Calculated properties

formula  space group  case  measured  method  remark  result
TaS2  R-3m  at 1 GPa  -  r²SCAN+D3(BJ)  -  DOS within ~0.2 eV of E_F 0.497 states/eV per atom
CsMnSb  P4/nmm, tetragonal  -  -  DFT-LDA  doubtful: it includes the strain energy of another functional's geometry  formation energy -0.04 eV/atom
V₃SeS  Cmcm, orthorhombic  -  -  rev-vdW-DF2  -  average volume per atom 15.6 A^3/atom
SbInO3  Cm  -  -  r²SCAN  -  calculated density 5.971 g/cc; mean nearest-neighbour (NN) spacing 2.019 Å; cell parameter a 6.181 Å; length of lattice vector b 5.967 Å; c 4.296 Å; angle between the a and c axes of the conventional cell 92.84 deg
CdHg2ZnTe4  R3m  -  -  PET-MAD-S 1.6 (machine-learned potential)  -  average volume per atom 27.2 A^3/atom
ordered Ba₂NBr₀.₅I₀.₅  R-3m, rhombohedral  -  -  MACE-MPA-0 (machine-learned potential)  without LO-TO splitting  highest-frequency Γ mode without LO–TO splitting 285 1/cm
WSb₄  C2/c, monoclinic  -  -  GGA-PBEsol  -  formation energy 0.32 eV/atom
PtCuSn₆  R-3, rhombohedral  -  -  DFT-LDA  doubtful: it includes the strain energy of another functional's geometry  formation energy -0.11 eV/atom
Mg2Ni2Si3  C2/m  at 2 GPa  -  MACE-MPA-0 (machine-learned potential)  -  average volume per atom 13.9 A^3/atom
PdNbSe  P213  -  -  GGA-PBEsol  -  DOS within ~0.4 eV of E_F 0.990 states/eV per atom
CdGeAs2  P-4m2  -  CdGeAs2 (I-42d): formation enthalpy -64.8 kJ/mol  PET-OMat-S (machine-learned potential)  -  formation energy -0.03 eV/atom
MgZrCoIn  F-43m, cubic  -  -  DFT-LDA  without LO-TO splitting  highest-frequency Γ mode without LO–TO splitting 323 1/cm
hemusite (Cu₆SnMoS₈)  -  -  -  MACE-MPA-0 (machine-learned potential)  -  min. optical phonon freq. at Γ (imag. as negative) 54.70 1/cm
ordered Mg₀.₇₅Hg₀.₂₅S  P-43m, cubic  -  -  r²SCAN  -  elastic tensor component C44 29.09 GPa; ν_H 0.353; polycrystalline longitudinal elastic wave velocity v_l 4.917 km s⁻¹; aggregate shear-wave velocity V_S 2.341 km s⁻¹; θ_D from elastic constants 274.1 K
In₃ScO₆  R-3, rhombohedral  -  -  vdW-DF2  -  theoretical direct gap E_g,dir 2.146 eV
tetragonal Ta₅Si₃  -  -  -  GGA-PBEsol  -  DOS within ~0.4 eV of E_F 0.516 states/eV per atom; Hill shear modulus 122.8 GPa; VRH-averaged elastic modulus E 311.5 GPa; elastic tensor component C11 433.7 GPa; elastic tensor component C12 146.9 GPa; elastic tensor component C13 123.8 GPa
Co4Si  I4/m  spins parallel  -  LDA (VWN)  -  theoretical E_g 0.00 eV
InAl₅P₂As₄  P3m1, trigonal  at 1.5 GPa  -  HSE  -  conduction-band effective mass 0.33 m_0
TaAl2  Fddd  -  -  GGA-PBEsol  -  average volume per atom 16.4 A^3/atom
Heusler MnCo₂Ge  -  biaxially strained by -2% in the (111) plane  -  SevenNet-0 (machine-learned potential)  -  average volume per atom 11.6 A^3/atom
rhombohedral Sb₂Te₃  R-3m, rhombohedral  -  -  GW (G₀W₀@HSE06)  -  theoretical direct gap E_g,dir 0.398 eV
CoSc₂O  R-3m, rhombohedral  -  -  HSE  -  DOS within ~0.2 eV of E_F 0.459 states/eV per atom; mean carrier speed at the Fermi energy 4.436 10⁵ m/s
In₄AlN₄Sb  R3m, rhombohedral  -  -  PET-MAD-S 1.6 (machine-learned potential)  -  average volume per atom 17.6 A^3/atom
NbW2Ge2Si4  Fmm2  -2.25% uniaxial strain along [010], other dimensions held  -  r²SCAN  -  theoretical E_g 0.00 eV